crystal & case & method & remark & result \\
\hline
Mo (bcc) sigma-5 (210)[001] symmetric tilt boundary containing W & A = 0.89 nm² per solute & RPBE & the same calculation in r2SCAN missed its lab check & solute segregation energy to the lowest-energy site from a substitutional site in bulk Mo (negative if bound) -0.01 eV \\
Cu segregated to the coincidence interface between Mo(001) and TiN(001) & substituting on the most open Mo site, one solute atom per 0.79 nm², matched at 8:9 surface cells, rotated by 45°, TiN strained by -0.7% and -0.7% & DFT (r2SCAN) & not checked against measurements; an idealized interface, with no sites tried inside the TiN & segregation energy relative to a substitutional site in bulk Mo (negative = favorable segregation) 0.13 eV \\